With r2SCAN+rVV10, we obtain for the band of the antisymmetric C-H stretch of CH3 bonded to C (one mode per cell) at the reacting site before the step Et* + H* → C2H6 (earlier: C2H6 dissociates at a bond to H) on bare Mo(110) (1.1 nm² cell) (remark: not checked against measurements) an integrated IR absorption intensity per cell, polarised along the surface normal of 0.0 km/mol.
With PBEsol, we obtain for the band of the Mo-O stretch of O bonded to Mo (one mode per cell) at the reacting site before the step O-MoF5* + H2O → O-MoF4(OH)* + HF (earlier: MoF6 binds at O-H and loses F as HF) on OH-covered monoclinic HfO₂(1̄11) (2.3 terminal OH nm⁻², 2.3 bridging OH nm⁻²) (lateral cell size 1.3 nm²) (remark: not checked against measurements; other bonds also changed, which the equation doesn't show; rough, from few k-points) an infrared band strength per cell, summed over the two in-plane axes of 170 km/mol.
With PBEsol, we obtain for the band of the Si-O stretch of OH bonded to Si (mixed with the bend of OH bonded to Si; motion of the slab's own bonds; the 2nd highest in wavenumber of 3 such; one mode per cell) at the reacting site after the step O-H* + SiMe3Cl → O-SiMe3* + HCl on a-SiO₂ with 4.1 surface OH sites per nm² (lateral cell size 1.5 nm²) (remark: not checked against measurements; one small patch, and a learned potential made the glass; the product may have lower forms; rough, from few k-points) an infrared band strength per cell, summed over the two in-plane axes of 58 km/mol.
Calculations on the band of the O-H stretch of weakly hydrogen-bonded OH bonded to Si (one mode per cell) at the reacting site after the step O-H* + HfCl4 → O-HfCl3* + HCl on Si(111) with each topmost Si atom capped by a single OH group (lateral cell size 1.2 nm²) with PBEsol (remark: not checked against measurements; an idealized termination; the product may have lower forms) yield an integrated IR absorption intensity per cell, polarised along the surface normal of 170 km/mol.
With PBEsol, we obtain for the band of the bend of OH bonded to two Al and Hf (mixed with the bend of OH bonded to two Al; the higher in wavenumber of 2 such; one mode per cell) at the reacting site before the step O-H* + (O)2HfCl2* → (O)3HfCl* + HCl (earlier: HfCl4 binds at O-H and loses Cl as HCl, then the grafted group loses Cl as HCl to another O-H) on α-Al₂O₃(0001) (hydroxylated, bridging OH: 15.3 nm⁻²) (lateral cell size 1.4 nm²) (remark: not checked against measurements; rough, from few k-points) an infrared band strength per cell, summed over the two in-plane axes of 280 km/mol.
With PBEsol, we obtain for the band of the bend of CH bonded to two C and Ru (the 3rd highest in wavenumber of 7 such; 2 modes per cell) at the reacting site after the step RuCp2 → Ru(C5H5)* + C5H5* on Ru(0001), with a quarter layer of O in hcp hollows (2×2) (1.0 nm² cell) (remark: not checked against measurements; the product may have lower forms) an integrated IR absorption intensity per cell, polarised along the surface normal of 0.0 km/mol.
Calculations on the band of the wag of SH2 bonded to Zn (mixed with the rock of SH2 bonded to Zn; the lower in wavenumber of 2 such; one mode per cell) at the reacting site after the step S-H* + SiMe3(NMe2) → S-SiMe3* + HNMe2 on ZnS(110) (B3 structure) with a partially dissociated H₂S layer (1:1 with surface Zn, one-third present as SH + H) (lateral cell size 1.2 nm²) with PBEsol (remark: not checked against measurements; the product may have lower forms; rough, from few k-points) yield an infrared band strength per cell, summed over the two in-plane axes of 11 km/mol.
Calculations on the band of the rock of SiH3 bonded to Ge (4 modes per cell) at the reacting site after the step Si2H6(g) → SiH3* + SiH3* (at the two atoms of one dimer (bare Ge and bare Ge)) on Ge(001)-(2×1) surface terminated with hydrogen except at the reaction site (lateral cell size 2.6 nm²) with PBEsol (remark: not checked against measurements; the product may have lower forms) yield an integrated IR absorption intensity per cell, polarised along the surface normal of 0.4 km/mol.
Calculations on the band of the symmetric N-C stretch of CH3 bonded to N (one mode per cell) at the reacting site before the step NMe2* + H* → HNMe2 (earlier: HNMe2 dissociates at a bond to H) on uncovered (111) face of rhodium (lateral cell size 1.0 nm²) with r2SCAN+rVV10 (remark: not checked against measurements) yield an integrated IR absorption intensity per cell, polarised along the surface normal of 5.4 km/mol.
With PBEsol, we obtain for the band of the antisymmetric Ga-N stretch of N bonded to three Ga and Hf (the 2nd highest in wavenumber of 3 such; 2 modes per cell) at the reacting site after the step Hf(NMe2)4 → Hf(NMe2)3* + NMe2* on clean GaN(101̄0) (lateral cell size 1.0 nm²) (remark: not checked against measurements; the product may have lower forms; rough, from few k-points) an infrared band strength per cell, summed over the two in-plane axes of 1800 km/mol.
With PBEsol, we obtain for the band of the N-H stretch of weakly hydrogen-bonded NH2 bonded to Si (one mode per cell) at the reacting site after the step N-H* + HfI4 → N-HfI3* + HI on β-Si₃N₄(0001) surface terminated with 6.0 NH₂ and 6.0 NH per nm² (lateral cell size 1.5 nm²) (remark: not checked against measurements; the product may have lower forms) an integrated IR absorption intensity per cell, polarised along the surface normal of 26 km/mol.
With PBEsol, we obtain for the band of the bend of GeH bonded to Ge and two Si (the lower in wavenumber of 2 such; one mode per cell) at the reacting site after the step O-H* + MoO2Cl2 → O-MoO2Cl* + HCl on Si0.5Ge0.5(100), with OH on each dimer's Si and H on its Ge, on alternate sides of the row (1.2 nm² cell) (remark: not checked against measurements; one random arrangement of the alloy; the product may have lower forms; rough, from few k-points) an infrared band strength per cell, summed over the two in-plane axes of 470 km/mol.